crystal	symmetry	method	result	experimental value
NbW3C2N2	Pmm2	PET-OMat-S (machine-learned potential)	isotropic shear modulus μ (Hill approximation) 234.8 GPa; VRH Young's modulus 575.8 GPa; isotropic Poisson ratio (VRH) 0.226; speed of sound (longitudinal, polycrystalline) 7.002 km s⁻¹; isotropic aggregate V_S 4.165 km s⁻¹; Debye temperature from elastic constants 623.4 K	-
Al8P7As	Cm	GFN1-xTB (tight binding)	isotropic shear modulus μ (Hill approximation) 36.67 GPa; VRH Young's modulus 93.51 GPa; isotropic Poisson ratio (VRH) 0.275; empirically estimated Vickers hardness 5.537 GPa; speed of sound (longitudinal, polycrystalline) 6.937 km s⁻¹; isotropic aggregate V_S 3.864 km s⁻¹	-
MnFeCoNi	P3m1	MACE-MPA-0 (machine-learned potential)	isotropic shear modulus μ (Hill approximation) 76.75 GPa; VRH Young's modulus 200.5 GPa; stiffness matrix element C11 285.9 GPa; stiffness matrix element C12 140.8 GPa; stiffness matrix element C13 86.14 GPa; stiffness matrix element C33 353.2 GPa	MnFeCoNi (Fm-3m): shear modulus 77 GPa (polycrystal)
Ba2ZrTiO6	Fm-3m	SevenNet-l3i5 (machine-learned potential)	isotropic shear modulus μ (Hill approximation) 91.25 GPa; VRH Young's modulus 229.2 GPa; stiffness matrix element C11 279.4 GPa; stiffness matrix element C12 94.75 GPa; stiffness matrix element C44 90.55 GPa; isotropic Poisson ratio (VRH) 0.256	-